Calculated properties

(110) RuPt$_{5}$ surface [P4/mmm], 3.9 Å film / r²SCAN / work function: 5.71 eV
(10-10) LaIr$_{2}$PdAl$_{4}$ surface [R-3m], 3.7 Å film / BLYP / work function: 3.14 eV
(100) Hf$_{2}$AlSi$_{2}$ surface [Immm], 3.8 Å film / r²SCAN (remark: doubtful: the cells may differ in a second way, such as a distortion that only some of them made, so their differences needn't come from the stated change) / work function: 4.49 eV
TiMo8 [C2/m], (010) surface, 8.8 Å film / HSE06 / work function: 4.55 eV
(010) La$_{4}$RuAu surface [C2/c], 12.7 Å film / vdW-DF2 / work function: 2.19 eV
(11-20) In$_{2}$Ga$_{2}$PSb$_{3}$ surface [R-3m], 9.9 Å film / PBEsol / work function: 4.36 eV
(001) Nb$_{2}$Mo surface [I4/mmm], 14.6 Å film / r²SCAN+rVV10 / work function: 3.92 eV
(100) BaGa$_{2}$Ge$_{2}$ surface [I4/mmm], 17.8 Å film / HSE06 / work function: 3.71 eV
In2GaN3 [P-3m1], (11-20) surface, 9.6 Å film / r²SCAN / work function: 4.77 eV
(001) MgIrGe surface [P4/nmm], 12.3 Å film / HSE03 / work function: 3.35 eV
(100) AgCu$_{4}$Al$_{2}$ surface [I4/mmm], 6.0 Å film / HSE06 (remark: doubtful: the cells may differ in a second way, such as a distortion that only some of them made, so their differences needn't come from the stated change) / work function: 3.88 eV
(001) MgZn$_{2}$ surface [C2/c], 7.2 Å film / r²SCAN / work function: 3.86 eV
(001) Pt$_{8}$PdCu$_{2}$ surface [C2/m], 11.8 Å film / vdW-DF-cx / work function: 5.19 eV
(11-20) PdNi$_{3}$ surface [R-3m], 3.9 Å film / HSE06 / work function: 4.40 eV
(100) Rh$_{3}$Ga surface [Pmmn], 6.6 Å film / SOGGA / work function: 4.87 eV
(101) LuPb$_{2}$ surface [I4/mmm], 3.6 Å film / r²SCAN / work function: 4.07 eV
CoPt, (001) film, about 7 Å thick, with Rh for the outermost Pt / LDA / work function: 5.46 eV
(001) Ru$_{2}$O$_{5}$ surface [C2/m], 9.7 Å film / r²SCAN / work function: 6.51 eV
(101) Fe$_{5}$Ir surface [P4/mmm], 10.7 Å film / r²SCAN+rVV10 / work function: 4.19 eV
Co4Pd2Ni [R3m], (11-20) surface, 6.4 Å film / LDA / work function: 4.65 eV
(100) FePdNi$_{4}$ surface [C2/m], 11.3 Å film / PBEsol / work function: 4.58 eV
(110) ScHfIr$_{2}$ surface [P4/mmm], 4.4 Å film / PBEsol / work function: 4.04 eV
(100) Ba$_{3}$Pb$_{5}$ surface [Cmcm], 11.1 Å film / r²SCAN / work function: 2.38 eV
(100) BaMg$_{5}$Pt$_{2}$ surface [Immm], 10.8 Å film / PBEsol / work function: 3.38 eV